Calculated properties

Task: estimate the r2SCAN+rVV10 result for AsH3 on 1 ML fcc-site H preadsorbed on Ru(0001) (coverage 0.99 per nm², intact).
Answer: d_min(As_ads-Ru_surf) 2.51 Å and maximum change in As–H bond length upon adsorption -0.009 Å